[r²SCAN] lithium magnesium antimonide LiMg2Sb (space group No. 225): smallest eigenvalue of the plasma frequency tensor = 6.21 eV, solar absorptance of a flat surface = 22 %, negative of the ratio of the real to the imaginary part of the permittivity at 250 nm = 1.75, power reflection coefficient at 250 nm = 70 %, visible light transmission (VLT) at 10 nm film thickness = 36 %, 250 nm reflectivity contrast between light polarizations = 0 points
[r²SCAN] intermetallic SrPtIn2 (space group No. 63): smallest eigenvalue of the plasma frequency tensor = 3.42 eV, solar absorptance of a flat surface = 42 %, negative of the ratio of the real to the imaginary part of the permittivity at 633 nm = 0.08, power reflection coefficient at 633 nm = 51 %
[r²SCAN] Mo3SiP2 (space group P-62m), wavelength: 633, thickness: 10: smallest eigenvalue of the plasma frequency tensor = 3.97 eV, power reflection coefficient at 633 nm = 42 %, negative of the ratio of the real to the imaginary part of the permittivity at 633 nm = 0.00, CIE L* = 72, CIELAB a* = 1, colour coordinate b* = -2
[GGA-PBEsol] YRu2SiC (space group No. 63), wavelength: 633, thickness: 10: smallest eigenvalue of the plasma frequency tensor = 2.79 eV, ratio of the second-largest to the largest principal plasma energy = 0.82, power reflection coefficient at 633 nm = 49 %, negative of the ratio of the real to the imaginary part of the permittivity at 633 nm = 0.00, CIE L* = 76, CIELAB a* = -1